Computed values

Zr4NiRu3 [No. 229]
functional: r²SCAN
density: 8.81 g/cm³
energy above competing phases: 52 meV/atom
cohesive energy: 6.39 eV/atom
states at Fermi level: 0.39 per eV per atom

2H-PbI2 [No. 164]
functional: HSE06
calculated least direct gap: 2.93 eV
experiment: band gap = 2.32 eV (hexagonal, 298 K)

Ti3GeO8 [No. 21]
functional: r²SCAN+U+rVV10
volume: 11.2 Å³/atom

spinel CoCr2O4 [Fd-3m]
functional: r²SCAN+U
free path beyond which half of the heat is carried at 300 K by the Boltzmann equation in r2SCAN+U: 199.5 nm
share of the heat-carrying phonons' scattering that is by four-phonon collisions at 300 K by the Boltzmann equation in r2SCAN+U: 3.3 %
share of the lattice thermal conductivity in r2SCAN+U at 300 K that is left in grains of 50 nm: 28.4 %